| Formula | Case | Functional | Remark | Electron barrier shift (positive for an increase in effective work function) [eV] |
|---|---|---|---|---|
| TiN(001)/a-HfO₂/TiN(001) stack with an interstitial O | located in the electrode at a distance of 3.2 Å from interface #1, areal concentration 8.6×10¹³ cm⁻² | DFT (r2SCAN) | one site in one model; only its sign was checked against measurements | -0.01 |
| TiN(111)/orthorhombic Hf₀.₅Zr₀.₅O₂/TiN(111) heterostructure with one Zr atom replaced by La | 2.5 Å from the electrode's outer plane at interface 1, at a site bonded to 6 O, 6.3×10¹³ per cm² | LAK | one site in one model; the oxide holds a little charge at the Fermi level; only its sign was checked against measurements | 0.01 |